Computed values

formula  case  theory  remark  result
pristine tungsten (110) substrate  O atom (bonded to H and C, and to W of the surface) of intact adsorbed HCOOH, at a coverage of 0.88/nm²  r²SCAN ΔSCF on r²SCAN+rVV10 geometries  its lab check passed, but had no case like this  core-level O 1s binding energy (from the Fermi level, calibrated to one measured line) 533.36 eV
dried amorphous SiO2, with strained, exposed Si and 1.4 free OH per nm²  O atom (bonded to H and S; donating an H bond to O) of intact adsorbed MeSO3H, coverage 0.69 per nm²  HSE06 ΔSCF on r²SCAN+rVV10 geometries  its lab check passed, but had no case like this; one small patch, and a learned potential made the glass; the surface is metastable, as it has a lower form; at best metastable, as a reacted form is lower  core-level O 1s binding energy (from the vacuum level of the adsorbate-free surface, calibrated to one measured line) 540.43 eV; core-level O 1s binding-energy shift (relative to the substrate's own line) 2.27 eV
a-InGaZnO₄ (6.9 OH/nm²)  surface O atom (bonded to Ga, and to Hf of the adsorbate; 0.4 Å below the adsorbate-free surface's top heavy atom) beside the adsorbed product of the step O-H* + HfCl4 → O-HfCl3* + HCl, at a coverage of 0.86/nm²  r²SCAN ΔSCF on r²SCAN+rVV10 geometries  its lab check passed, but had no case like this; one small patch, and a learned potential made the glass; the surface is metastable, as it has a lower form; the product may have lower forms  core-level O 1s binding energy (from the vacuum level of the adsorbate-free surface, calibrated to one measured line) 535.65 eV; core-level O 1s binding-energy shift (relative to the substrate's own line) 1.10 eV; initial-state part of the O 1s shift (relative to the substrate's own line) 0.58 eV; final-state (screening) part of the O 1s shift (relative to the substrate's own line) 0.52 eV
hydroxylated α-Al2O3(0001), with 15.3 bridging OH per nm²  surface O atom (bonded to H and 2 Al, and to Al of the adsorbate; donating 2 H bonds to O; level with the adsorbate-free surface's top heavy atom; one of 2 alike) beside the adsorbed product of the step O-AlMe(OiPr)* + H2O → O-Al(OH)(OiPr)* + CH4 (earlier: AlMe2(OiPr) monomer binds at O-H and loses Me as CH4), coverage 0.73 per nm²  HSE06 ΔSCF on r²SCAN+rVV10 geometries  its lab check passed, but had no case like this; the product may have lower forms  core-level O 1s binding energy (from the vacuum level of the adsorbate-free surface, calibrated to one measured line) 535.87 eV; core-level O 1s binding-energy shift (relative to the substrate's own line) 1.71 eV